Calculated properties

substrate-free TiO2 film (tetragonal rutile, P42/mnm) with (100) orientation and 6 layers of cations, 2×2 cell, with 3 × (O replaced by 2 F) on each face per 54 Å² cell
functional: LDA on r2SCAN+rVV10 geometries
remark: not checked against measurements
γ_surf (mean of both faces, relative to the crystal and free HF and H2O at 0 K): -0.34 J/m2
substitution energy per O replaced with 2 F, relative to the clean slab, with HF as reactant and H2O as by-product (negative if exothermic): -1.592 eV
absolute value of the vacuum-level discontinuity across the film: 0.01 eV

Pca2_1 Hf0.5Zr0.5O2 (101) slab in vacuum (12 cation layers), c as the polar axis, Hf and Zr alternating plane by plane, 1 by 2 supercell of area 74 Å² with 1 O²⁻ shifted to its positive face from its negative face
functional: LDA on r2SCAN+rVV10 geometries
remark: not checked against measurements
γ_surf (mean of both faces): 1.95 J/m2
energy above the bulk monoclinic (P21/c) polymorph: 416.3 meV per cation
E_rel of the parent crystal (reference: bulk monoclinic P21/c): 43.3 meV per cation
formation energy per surface charge pair, referenced to the bare film (negative values are favorable): -2.118 eV
vacuum level of the positively polarized surface relative to the negatively polarized surface: 0.84 eV

a free-standing (-111) film of 5 cation layers cut from monoclinic (P21/c) HfO2, with 4 × (O added as a peroxide) on each face per 44 Å² cell
functional: one-shot HSE06 on r2SCAN+rVV10 orbitals and geometries
remark: not checked against measurements
γ_surf (mean of both faces, relative to the crystal and free O2 at 0 K): 2.40 J/m2
relative energy (references: bulk monoclinic P21/c and free O2, 0 K): 652.2 meV per cation
surface peroxide formation energy E_f per extra O atom (bare slab reference, O2 reservoir, negative if favorable): 0.862 eV
change in ionization potential relative to the bare film (from the bulk VBM, averaged over both surfaces): 1.67 eV

isolated slab with 6 metal-atom layers built from bulk P21/c ZrO2 in the (100) orientation, 2 F in place of one O, substitution density 2 per 28 Å² on each surface
functional: r2SCAN on r2SCAN+rVV10 geometries
remark: not checked against measurements
γ_surf (mean of both faces, relative to the crystal and free HF and H2O at 0 K): -1.03 J/m2
total energy referenced to the monoclinic (P21/c) bulk crystal and isolated HF and H2O at T = 0 K: -295.6 meV per cation
substitution energy per O replaced with 2 F, relative to the clean slab, with HF as reactant and H2O as by-product (negative if exothermic): -2.383 eV
absolute value of the vacuum-level discontinuity across the film: 0.00 eV